First-principles data

r2SCAN meta-GGA predicts that ordered Sn0.375Ge0.625 in I-42m has a magnetization M of 0.00 μB per atom.